Calculated properties

Calculations on a (10-10) film of Y6GaAs2 (about 14 Å thick (on the ordered crystal's own axes), with Lu for the outermost Y) with HSE12s yield a calculated band gap of 0.00 eV. Calculations on Ni3PtSi4 (P21/m, monoclinic) with HSE06 yield a calculated band gap of 0.00 eV. With rVV10, we obtain for PdNa2Cl6 (R-3, rhombohedral) a calculated band gap of 1.33 eV. Calculations on GaVO3 (Cmcm, orthorhombic) with HSE06 (remark: not the ground state) yield a calculated band gap of 3.02 eV. With HSE12s, we obtain for BeNaP (P-6m2, hexagonal) a calculated band gap of 1.24 eV. Calculations on Au4PtFe (C2/m, monoclinic) with PBEsol+DMFT yield a calculated band gap of 0.00 eV. Calculations on a (001) film of RuMgO4 (~10 Å thick, indexed on the ordered crystal's axes) with HSE06 (remark: doubtful) yield a calculated band gap of 0.48 eV. With r2SCAN, we obtain for a (100) film of Au3CuIn (about 8 Å thick (on the ordered crystal's own axes), with Sn for the outermost In) a calculated band gap of 0.00 eV.